Simulation summary

With r2SCAN+rVV10, we obtain for the reaction BCl3(g) → BCl2* + Cl* (dissociative adsorption; BCl2 goes to the Ge rest atom and Cl to the Ge adatom) at an adatom and the nearest rest atom (bare Ge and bare Ge) on clean Ge(111) 2×2 surface with Ge adatoms (periodic surface cell, 1.66 nm²) a new B-Ge bond length in the product of 2.06 angstrom and a new Cl-Ge bond length in the product of 2.20 angstrom.